Q: What does r²SCAN+U give for CsK2CrF6 (P2_1/c, #14)?
A: The energy of formation is -3.1 eV/atom.

Q: What does DFT (r2SCAN) give for TiMo (Amm2, #38)?
A: The electrons per atom (filled shells, Ti 3d) is 2.9, the band centre from the Fermi level (filled shells, Ti 3d) is -1.46 eV, the electrons per atom (filled shells, Mo 4d) is 5.4 and the band centre from the Fermi level (filled shells, Mo 4d) is -2.08 eV.

Task: estimate the DFT (r2SCAN) result for Hf2Ga3 (Fdd2, #43).
Answer: unscreened plasma energy of free electrons 3.53 eV, least unscreened plasma energy over polarisations 2.90 eV, lowest plasmon 16.25 eV, sunlight absorbed by an opaque piece 46 %, daylight through a 10 nm film 21 % and width of hyperbolic range 0.00 eV

Q: What does DFT (r2SCAN) give for Ba2Au6GeSb (C2/m, #12)?
A: The permittivity at 633 nm (ε1) is -6.8 and the permittivity at 633 nm (ε2) is 12.

Task: estimate the DFT (r2SCAN) result for ordered Mg4.5Zn0.5In (P4/mmm, #123).
Answer: interband ε2 (0.5 eV) 106, interband ε2 (0.75 eV) 35, interband ε2 (1 eV) 51, interband ε2 (1.25 eV) 63, interband ε2 (1.5 eV) 28 and interband ε2 (2 eV) 11

Q: What does DFT (r2SCAN) give for Ag(IO3)2 (P2_1, #4)?
A: The mean Bader charge (Ag) is 1.13 e, the mean Bader charge (I) is 2.69 e and the mean Bader charge (O) is -1.09 e.

Q: What does DFT (r2SCAN) give for Sr3MgRh3 (Cmcm, #63)?
A: The field gradient Vzz (Mg) is -2.81 ×10²¹ V/m², the field gradient's asymmetry (Mg) is 0.86, the quadrupole coupling size (Mg) is 13.5 MHz and the highest NQR line (Mg) is 3.66 MHz.

Q: What does DFT (r2SCAN) give for Ba2CuTeO6 (I4/mmm, #139)?
A: The elastic constant (C11) is 276 GPa, the elastic constant (C12) is 72.1 GPa, the elastic constant (C13) is 79.3 GPa, the elastic constant (C33) is 128 GPa, the elastic constant (C44) is 68.5 GPa and the elastic constant (C66) is 55.3 GPa.